Calculations on CaCu3Ga4 (P4/mmm) with r²SCAN yield a V/N of 17 Å³ per atom.
Calculations on Zr6AgTe2 (#189) with r²SCAN yield a V/N of 22 Å³ per atom.
Calculations on CsKSiOSe2 (#2) with r2SCAN+rVV10 yield a V/N of 29 Å³ per atom.
Calculations on La5Ni2Al (I4/mcm) with r²SCAN yield a V/N of 27 Å³ per atom.
Calculations on Gd5Pt2In4 (#55) with r²SCAN yield a V/N of 25 Å³ per atom.
With r²SCAN, we obtain for Ba4YRe2O12 (#166) a V/N of 15 Å³ per atom.
With r²SCAN, we obtain for LiYbGaF6 (#163) a V/N of 12 Å³ per atom.
Calculations on NaNpOsO6 (P-31c) with r²SCAN yield a V/N of 14 Å³ per atom.